DFT results

We ran r²SCAN on the (100) surface plane of Ti5Au2Al (space group No. 139) (thickness t = 4.0 Å) and found that its γ_surf is 1.80 J m⁻².
When the (001) surface plane of ZnAs2 (space group No. 96) (thickness t = 9.7 Å) is calculated with r2SCAN+D3(BJ)-ATM, the γ_surf is 0.56 J m⁻².
When the (100) surface plane of ScNi2Ge2 (space group No. 139) (thickness t = 7.7 Å) is calculated with r2SCAN+rVV10 (remark: doubtful: it includes the strain energy of another functional's geometry), the γ_surf is 1.89 J m⁻².
We ran AM05 on the (110) surface plane of Ba2ZnIn (space group No. 225) (thickness t = 14.5 Å) (remark: doubtful: it includes the strain energy of another functional's geometry) and found that its γ_surf is 0.61 J m⁻².
We ran HSE06 on the (010) surface plane of Zr2Ru3PdSi3 (space group No. 38) (thickness t = 16.3 Å) (remark: doubtful: it includes the strain energy of another functional's geometry) and found that its γ_surf is 2.49 J m⁻².
We ran HSE12s on the (100) surface plane of Ta4AlSi (space group No. 97) (thickness t = 6.2 Å) (remark: doubtful: it includes the strain energy of another functional's geometry) and found that its γ_surf is 3.40 J m⁻².
We ran r²SCAN on the (101) surface plane of Cr5Al (space group No. 123) (thickness t = 5.5 Å) (remark: doubtful) and found that its γ_surf is 2.33 J m⁻².
When the (100) surface of Pd7InGe2 (space group I4/mmm) (8.0 Å film) is calculated with rev-vdW-DF2 (remark: doubtful: it includes the strain energy of another functional's geometry), the γ_surf is 1.44 J m⁻².
We ran PET-OMat-S (machine-learned potential) on the (100) surface of La2AgSn2 (space group P4/mbm) (7.6 Å film) and found that its γ_surf is 0.79 J m⁻².
When the (100) surface plane of CaZn2GaSi (space group No. 119) (thickness t = 4.0 Å) is calculated with PBEsol, the γ_surf is 0.92 J m⁻².
We ran rMS-RPBEl on the (11-20) surface of LaTlSSe (space group R3m) (6.4 Å film) (remark: doubtful: it includes the strain energy of another functional's geometry) and found that its γ_surf is 0.51 J m⁻².
When the (100) surface plane of Lu2Ni2In (space group No. 127) (thickness t = 3.6 Å) is calculated with optPBE-vdW (remark: doubtful: it includes the strain energy of another functional's geometry), the γ_surf is 1.36 J m⁻².